BaAgScSe3 (P21/m), V_Sc, at the chemical potential limit most favorable to the defect | r2SCAN+rVV10 with HSE06 band edges | formation energy with Fermi level in mid gap 1.03 eV